Simulation summary

r²SCAN+rVV10 predicts that the (40-1) surface plane of ordered Bi2Te2.5S0.5 [Cm, no. 8] has a surface energy per unit area of 0.3 J m-2.
r²SCAN+rVV10 gives the (010) surface plane of ErNaO6Ti2 [Pmc2_1, no. 26] a surface energy per unit area of 1.4 J m-2.
r2SCAN gives the (110) surface plane of AgF8LaSr2 [I4/mmm, no. 139] a surface energy per unit area of 0.6 J m-2.
r2SCAN gives the (100) surface plane of CdO6Pb2Te [C2/c, no. 15] (remark: may be polar) a surface energy per unit area of 1.2 J m-2.
r²SCAN+rVV10 predicts that the (110) surface plane of AgCu2PS4 [Pmn2_1, no. 31] has a surface energy per unit area of 0.4 J m-2.
r2SCAN predicts that the (311) surface of K2PbO3 [Cmc21] has a surface energy per unit area of 0.5 J m-2.
r2SCAN predicts that the (110) surface of Y4IrIn [F-43m] has a surface energy per unit area of 1.2 J m-2.
r2SCAN predicts that the (210) surface plane of GaPd2 [Pnma, no. 62] has a surface energy per unit area of 1.4 J m-2.
r²SCAN+rVV10 predicts that the (112) surface plane of Cs2O4Te [Pnma, no. 62] has a surface energy per unit area of 0.4 J m-2.
r2SCAN predicts that the (100) surface plane of GaNaTe2 [I4/mcm, no. 140] has a surface energy per unit area of 0.2 J m-2.
r²SCAN+rVV10 gives the (0001) surface plane of B2C8N8Zn [P-3m1, no. 164] a surface energy per unit area of 0.2 J m-2.
r2SCAN predicts that the (011) surface of Ag8GeS6 [Pna21] has a surface energy per unit area of 0.4 J m-2.
r2SCAN predicts that the (001) surface plane of Li2O25Ti12 [P1, no. 1] has a surface energy per unit area of 0.7 J m-2.
r2SCAN gives the (112) surface plane of AgCdCuS4Sn [I-4, no. 82] (remark: may be polar) a surface energy per unit area of 0.5 J m-2.
r2SCAN gives the (302) surface plane of Si4Ti5 [P4_12_12, no. 92] a surface energy per unit area of 2.1 J m-2.
r2SCAN gives the (21-31) surface plane of AlMo3Nb3Sn [R3, no. 146] a surface energy per unit area of 2.5 J m-2.
r2SCAN predicts that the (110) surface plane of Fe2Pd [Fd-3m, no. 227] has a surface energy per unit area of 2.0 J m-2.
PBEsol predicts that the (010) surface plane of B4CrHf [Cmmm, no. 65] has a surface energy per unit area of 3.0 J m-2.
r2SCAN predicts that the (310) surface plane of Be2Ta3 [P4/mbm, no. 127] has a surface energy per unit area of 3.0 J m-2.
r2SCAN predicts that the (110) surface plane of ordered TbGe0.25Si0.75 [Pmm2, no. 25] has a surface energy per unit area of 1.2 J m-2.
r2SCAN predicts that the (100) surface plane of L12 AuCu3 [Pm-3m, no. 221] has a surface energy per unit area of 1.5 J m-2.
r2SCAN gives the (0001) surface plane of CrO6Tm3 [R-3, no. 148] a surface energy per unit area of 1.6 J m-2.
r²SCAN+rVV10 gives the (201) surface plane of AsK3Se3 [P2_13, no. 198] (remark: perhaps lowered by a distortion) a surface energy per unit area of 0.4 J m-2.
r²SCAN+rVV10 predicts that the (112) surface plane of BiLa4Te7 [P-4m2, no. 115] has a surface energy per unit area of 0.6 J m-2.